## cubic BaSr3Pd (space group Pm-3m, cubic), substitutional Cs impurity at the Ba site (CsBa), 1 in 8
DFT (r2SCAN) results
a-axis lattice constant: 6.167 Å
average distance from the dopant site to its 12 nearest neighbors: 4.420 Å
relative change in volume per atom: 0.656 %

## tetragonal Sr3Sc2Cu2O5Se2 (space group I4/mmm, tetragonal), substitutional Bi impurity at the Se site (BiSe), 1 in 4
DFT (r2SCAN) results
a-axis lattice constant: 4.110 Å
unit-cell edge length c: 27.41 Å
average distance from the dopant site to its 4 nearest neighbors: 2.651 Å
relative change in volume per atom: 3.269 %

## orthorhombic Ag2HgSnS2Te2 (space group Fmm2, orthorhombic), substitutional Au impurity at the Ag site (AuAg), 1 in 8
DFT (r2SCAN) results
remark: doubtful: the cells may differ in a second way, such as a distortion that only some of them made, so their differences needn't come from the stated change
a-axis lattice constant: 8.787 Å
unit-cell edge length c: 12.20 Å
relative change in volume per atom: 1.343 %

## CuInTe2 (space group I-42d), As substituting for In, 1 in 8
DFT (r2SCAN) results
a-axis lattice constant: 6.242 Å
unit-cell edge length c: 12.44 Å
average distance from the dopant site to its 4 nearest neighbors: 2.834 Å
relative change in volume per atom: 0.109 %